monoclinic ZrO₂ in P2₁/c, defect pair of a nitrogen atom occupying an oxygen lattice site and an aluminum atom occupying a zirconium lattice site
functional: r2SCAN
pair binding energy for (Al_Zr–N_O)³⁺ formed from Al_Zr⁻ + N_O⁴⁺ (energy released on pairing): 2.78 eV
pair binding energy for (Al_Zr–N_O)²⁻ formed from Al_Zr⁻ + N_O⁻ (energy released on pairing): -0.31 eV

HfO2 in Pca21, Sr on Hf's site next to Sr on Hf's site
functional: HSE06
remark: the host may rearrange around Sr_Hf–Sr_Hf(+2); the host may rearrange around Sr_Hf(+1)
pair binding energy for (Sr_Hf–Sr_Hf)²⁺ formed from Sr_Hf⁺ + Sr_Hf⁺ (energy released on pairing): 0.12 eV

α-Al₂O₃ in R3̄c, defect pair of hydrogen in an interstitial position and a hafnium atom occupying an aluminum lattice site
functional: HSE06
pair binding energy for (Hf_Al–Hᵢ)²⁺ formed from Hf_Al⁺ + Hᵢ⁺ (energy released on pairing): -0.26 eV
pair binding energy for (Hf_Al–Hᵢ)⁰ formed from Hf_Al⁺ + Hᵢ⁻ (energy released on pairing): 2.15 eV
pair binding energy for (Hf_Al–Hᵢ)⁻ formed from Hf_Al⁰ + Hᵢ⁻ (energy released on pairing): 1.38 eV
pair binding energy for (Hf_Al–Hᵢ)²⁻ formed from Hf_Al⁻ + Hᵢ⁻ (energy released on pairing): 0.87 eV

ordered Hf₀.₅Zr₀.₅O₂ in Pc, defect pair of a tungsten atom occupying a hafnium lattice site and a lanthanum atom occupying a hafnium lattice site, alloy with ordered site occupancy
functional: HSE06
pair binding energy for EF at midgap (energy released on pairing): 0.51 eV
pair binding energy for neutral pair from neutral constituents (energy released on pairing): 3.03 eV

Si, defect pair of fluorine in an interstitial position and antimony at a substitutional site
functional: HSE06
pair binding energy for EF at the VBM (energy released on pairing): -0.46 eV
pair binding energy for EF at midgap (energy released on pairing): 0.28 eV
pair binding energy for EF at the CBM (energy released on pairing): 0.75 eV
pair binding energy for neutral pair from neutral constituents (energy released on pairing): 1.43 eV

4H-SiC, defect pair of a phosphorus atom occupying a carbon lattice site and an arsenic atom occupying a silicon lattice site
functional: r2SCAN
remark: As_Si–P_C(+2) can rearrange into a lower defect
pair binding energy for (As_Si–P_C)²⁺ formed from As_Si⁺ + P_C⁺ (energy released on pairing): -0.50 eV